DFT results

crystal  space group  case  method  remark  result
SnTe  -  2D sheet  PBE  -  directional harmonic mean hole mass ⟨1/mh*⟩⁻¹ 0.080 m0; average two-dimensional elastic modulus E2D 32.86 N/m
TlGeI3  R3m, no. 160  -  r²SCAN  -  directional harmonic mean hole mass ⟨1/mh*⟩⁻¹ 0.188 m0
InGaAlAs3  Imm2, no. 44  -  PBE  doubtful: the gap is so narrow that the bands may be inverted  directional harmonic mean hole mass ⟨1/mh*⟩⁻¹ 0.060 m0
PbSrZr2O6  Amm2, no. 38  -  r²SCAN  doubtful  directional harmonic mean hole mass ⟨1/mh*⟩⁻¹ 1.511 m0
CuAu-ordered InGaP2  -  -  PBEsol  -  directional harmonic mean hole mass ⟨1/mh*⟩⁻¹ 0.160 m0
In2SiF6  Fm-3m, no. 225  -  PBEsol  doubtful  directional harmonic mean hole mass ⟨1/mh*⟩⁻¹ 1.842 m0
WMo3Se3Te5  P3m1, no. 156  -  rev-vdW-DF2  doubtful  directional harmonic mean hole mass ⟨1/mh*⟩⁻¹ 2.582 m0
MoWS4  P-6m2  +0.8% biaxial strain in the (0001) plane  optB88-vdW  -  directional harmonic mean hole mass ⟨1/mh*⟩⁻¹ 0.692 m0
HfSnS4  P-3m1, no. 164  uniaxial strain ε = +0.8% along [11-20]  optB88-vdW  -  directional harmonic mean hole mass ⟨1/mh*⟩⁻¹ 0.896 m0
ZnSnF6  Pm, no. 6  ε_biax = -1% in the (100) plane  PBE+D3(BJ)  doubtful  directional harmonic mean hole mass ⟨1/mh*⟩⁻¹ 7.323 m0
NaLaHfZrO6  F-43m, no. 216  -  LAK  doubtful  directional harmonic mean hole mass ⟨1/mh*⟩⁻¹ 1.483 m0
LiCuO  I4/mmm, no. 139  -  PBE  -  directional harmonic mean hole mass ⟨1/mh*⟩⁻¹ 3.164 m0
GeBi3SbTe7  P3m1, no. 156  -  PBE  -  directional harmonic mean hole mass ⟨1/mh*⟩⁻¹ 0.069 m0
MgZn3O4  Cm, no. 8  uniaxial strain ε = -0.5% along [001]  PBEsol  -  directional harmonic mean hole mass ⟨1/mh*⟩⁻¹ 0.621 m0; E(ε) − E(0) 0.121 meV/atom; uniaxial normal stress (compression negative) -0.567 GPa
TiSn2S6  -  2D sheet  PBE  -  directional harmonic mean hole mass ⟨1/mh*⟩⁻¹ 0.326 m0
Ba2LaNbO6  C2/m, no. 12  ε_biax = -1.2% in the (001) plane  PW91  doubtful  directional harmonic mean hole mass ⟨1/mh*⟩⁻¹ 2.839 m0
2H-AlN  -  -  PBE  -  directional harmonic mean hole mass ⟨1/mh*⟩⁻¹ 0.674 m0
W2Se3S  -  2D sheet, in-plane εxx = εyy = +1%  PBEsol  -  directional harmonic mean hole mass ⟨1/mh*⟩⁻¹ 0.427 m0; E(ε) − E(0) 2.718 meV/atom; mean normal membrane stress (tension positive) 1.543 N/m
GeSiN2O  P21, no. 4  ε_biax = +1.5% in the (100) plane  r²SCAN  doubtful  directional harmonic mean hole mass ⟨1/mh*⟩⁻¹ 5.558 m0
SnSi2O6  C2, no. 5  ε_biax = -0.8% in the (001) plane  revTPSS  -  directional harmonic mean hole mass ⟨1/mh*⟩⁻¹ 2.924 m0; E(ε) − E(0) 0.876 meV/atom; average in-plane stress (σxx + σyy)/2 (tensile > 0) -0.448 GPa
Cs2AuCuO4  Amm2  -  PBEsol+U  -  directional harmonic mean hole mass ⟨1/mh*⟩⁻¹ 1.959 m0
α-Si3N4  P31c, no. 159  -  GFN1-xTB (tight binding)  doubtful  directional harmonic mean hole mass ⟨1/mh*⟩⁻¹ 2.507 m0
Pb2MoO5  C2/m, no. 12  uniaxial strain ε = -1% along [010]  PBE  -  directional harmonic mean hole mass ⟨1/mh*⟩⁻¹ 2.316 m0; E(ε) − E(0) 0.342 meV/atom; uniaxial normal stress (compression negative) -0.507 GPa
Si5GeN8  Cc, no. 9  under +6.75% shear between [001] and [010]  GFN1-xTB (tight binding)  -  directional harmonic mean hole mass ⟨1/mh*⟩⁻¹ 2.455 m0; E(ε) − E(0) 13.48 meV/atom; shear stress 5.484 GPa